| Crystal | Space group | Method | Remark | Result |
|---|---|---|---|---|
| AlN₄ScY₂ | Pmmm | LDA | doubtful: the gap is so narrow that the bands may be inverted | hole mass (harmonic mean over directions) 0.275 m_e |
| GaSSe₂TeYZn | P1 | PBEsol+U | - | hole mass (harmonic mean over directions) 0.420 m_e |
| BiBr₃Cl₃HgNa | P1 | LDA | - | hole mass (harmonic mean over directions) 1.941 m_e |
| Hf₂PtS₄Se₂ | P3m1 | rVV10 | - | hole mass (harmonic mean over directions) 1.581 m_e; shear modulus (Hill average) 25.61 GPa; Young's modulus (Hill average) 63.69 GPa; elastic constant C11 137.0 GPa; elastic constant C12 32.32 GPa |
| Br₆CsIn₂Y | R3 | PBEsol | - | hole mass (harmonic mean over directions) 0.845 m_e; shear modulus (Hill average) 1.95 GPa; Young's modulus (Hill average) 5.58 GPa; elastic constant C11 17.64 GPa; elastic constant C12 15.93 GPa; elastic constant C13 10.39 GPa |
| Ag₂HgSeSiTe₃ | Cm | r²SCAN+D3(BJ) | - | hole mass (harmonic mean over directions) 0.190 m_e |
| Br₄CdI₂InTl | C2 | PBEsol | - | hole mass (harmonic mean over directions) 0.763 m_e; shear modulus (Hill average) 5.60 GPa; Young's modulus (Hill average) 15.17 GPa; highest zone-centre vibration of the computed cell 170.3 cm⁻¹; energy of mixing from TlCdInBr6 and TlCdInI6 in the P312 structure -0.185 meV/atom; Poisson's ratio (Hill average) 0.354 |
| ScInAl2N4 | R-3m | LDA | - | hole mass (harmonic mean over directions) 0.703 m_e |
| La₈S₉Se₃ | Pm | r2SCAN | - | hole mass (harmonic mean over directions) 0.577 m_e; highest zone-centre vibration of the computed cell 296.9 cm⁻¹; energy of mixing from La2S3 and La2Se3 in the Pnma structure 3.443 meV/atom |
| Hf2ThO3I6 | Cm | LDA | - | hole mass (harmonic mean over directions) 0.359 m_e; energy of mixing from ThOI2 and HfOI2 in the R3m structure 19.43 meV/atom |
| Ba₄O₈SnZr | Cmmm | SCAN+rVV10 | doubtful | hole mass (harmonic mean over directions) 1.993 m_e |
| SiGe5N8 | Cc | LDA | doubtful | hole mass (harmonic mean over directions) 1.494 m_e |
| BiI₆Li₂Na | R3 | TASK | - | hole mass (harmonic mean over directions) 1.637 m_e |
| NaGeSb | P63mc | r2SCAN | doubtful: the gap is so narrow that the bands may be inverted | hole mass (harmonic mean over directions) 0.297 m_e |
| CaGa₂N₄Si | I4̄2m | r2SCAN | - | hole mass (harmonic mean over directions) 1.028 m_e |
| Bi₃KMg₄ | P4/mmm | AM05 | - | hole mass (harmonic mean over directions) 0.301 m_e; shear modulus (Hill average) 8.70 GPa; Young's modulus (Hill average) 23.18 GPa; elastic constant C11 55.86 GPa; elastic constant C12 11.47 GPa |